Calculated properties

Y₂LaScSi₄O₁₄ (space group C2); MACE-MPA-0 (machine-learned potential); transverse speed of sound in a polycrystal 3.510 km/s; elastic Debye temperature 493.8 K